Simulation summary

| Formula | Space group | System | Theory | Remark | Result |
|---|---|---|---|---|---|
| ordered Ga$_{0.6}$Al$_{0.4}$P$_{0.8}$Sb$_{0.2}$ (010) surface | Cm | 7.9 Å thick film | r2SCAN meta-GGA | doubtful: the cell isn't fully relaxed | IP 5.52 eV |
| SrFe$_{2}$PAs | I4mm | neutral iron-site vacancy, supercell size: 25 atoms | HSE06 hybrid DFT | - | density of states within about 0.4 eV of the Fermi energy 0.419 states/eV per atom |
| NbMo$_{3}$S$_{3}$Se$_{5}$ | Cm | neutral selenium-site vacancy (site 5 of 5), 24-atom cell, chemical potentials of the pure elements | DFT-LDA | doubtful: it includes the strain energy of another functional's geometry | defect formation enthalpy ΔH$_{f}$ 3.24 eV |
| ordered BiSbS$_{0.5}$Te$_{2.5}$ | P-1 | hafnium substituting for antimony, 1 out of 6 | r2SCAN-L | - | calculated maximum gap around the Fermi energy 0.564 eV; calculated energy of the lowest unoccupied state relative to the highest occupied state 0.000 eV |
| Rb$_{2}$HgO$_{2}$ | I4/mmm | - | vdW-DF3-opt2 | - | calculated maximum gap around the Fermi energy 2.141 eV; calculated energy of the lowest unoccupied state relative to the highest occupied state 2.141 eV |
| La$_{2}$Pt$_{4}$CuSi$_{3}$ | C222 | neutral lanthanum-site vacancy, supercell size: 40 atoms | r2SCAN meta-GGA | doubtful | density of states within about 0.4 eV of the Fermi energy 0.525 states/eV per atom |
| Y$_{2}$Rh$_{3}$Si | R-3m | neutral boron at an interstitial site, supercell size: 24 atoms | r2SCAN+D3(BJ) | - | density of states within about 0.4 eV of the Fermi energy 0.438 states/eV per atom |
| Sn$_{3}$Ge$_{8}$Si | Cm | arsenic substituting for germanium (site 8 of 8), 1 out of 24 | TM | doubtful: it includes the strain energy of another functional's geometry | substitution energy E$_{sub}$ 0.30 eV |
| Sr$_{3}$PbBa$_{2}$B$_{2}$N$_{6}$ | I4mm | - | vdW-DF3-opt1 | - | formation energy per atom -0.90 eV atom⁻¹ |
| Hf2TeSeH2I2 | Pm | - | HSE06+D3 | - | energy relative to the composition-weighted average of HfTeHI and HfSeHI in their R3m forms 2.223 meV per atom |
| ordered Mg$_{0.25}$Cd$_{0.5}$Hg$_{0.25}$Te (11-20) surface | P3m1 | 9.2 Å thick film | MACE-MPA-0+D3(BJ) (machine-learned potential) | - | surface energy γ 0.31 J/m^2 |
| Mg$_{2}$Sc$_{2}$Co (110) surface | I4/mmm | 8.8 Å thick film | HSE06 hybrid DFT | - | vacuum work function 3.55 eV |
| Ba2NiB2O6 | C2/m | - | DFT (PBEsol) | doubtful | direction-averaged hole mass m$_{h}$ (harmonic mean) 5.169 mₑ |
| MnAsS$_{4}$ | C2/m | - | DFT-LDA | - | density of states within about 0.2 eV of the Fermi energy 0.191 states/eV per atom; spin polarization near the Fermi level -63.74 %; maximum atom-resolved spin moment 2.226 μB |
| NbW$_{3}$S$_{6}$Te$_{2}$ | Cm | neutral sulfur-site vacancy (site 2 of 6), 24-atom cell, chemical potentials of the pure elements | DFT-LDA | doubtful: it includes the strain energy of another functional's geometry | defect formation enthalpy ΔH$_{f}$ 3.91 eV |
| Hf$_{2}$TaTe$_{6}$ | C2/m | 2D sheet, 2 monolayers | DFT-LDA | - | density of states within about 0.2 eV of the Fermi energy 0.448 states/eV per atom |